{"formula": "Ta3Cu2", "sg": "I4/mmm", "case": "at 4 GPa", "xc": "EAM (force field)", "remark": "without LO-TO splitting", "top optical phonon [cm-1]": 208}